Computed values

MACE-MPA-0 (machine-learned potential) run on lithium manganese cobalt arsenide Li2MnCoAs2 in P-4m2, #115, uniaxial strain ε = -0.8% along [100] finished: mean atomic volume = 15.0 Å³/atom
rev-vdW-DF2 run on Sn2S3Se in P3m1, #156, +1.5% equibiaxial strain in (0001), other strain components zero finished: strain energy = 4.570 meV/atom, average in-plane normal stress (+ tensile, − compressive) = 2.041 GPa